Calculated properties

amorphous-phase GeSe₂, one triplet O2 molecule, at the TS, bottleneck of one cell, d(center–nearest atom) = 2.46 Å in the unperturbed host, guest–host d_min = 2.88 Å for O···Se / r²SCAN+rVV10 (remark: a learned potential made the glass; the search can miss sites where the gas takes an electron or reacts; the top is approximate, as no saddle converged) / Bader charge q_mol of the molecule: -0.15 e / ratio of the molecule's spin magnetic moment to its gas-phase value: 0.95 / bond distance within the molecule: 1.235 Å / max. glass-atom displacement: 0.80 Å / energy cost of deforming the glass: 0.21 eV